Simulation summary

DFT (r2SCAN) run on andalusite (Al₂SiO₅), at T = 600 K finished: κ_L,a = 4.1 W/m-K, κ_L,b = 6.4 W/m-K, c-axis lattice thermal conductivity = 7.4 W/m-K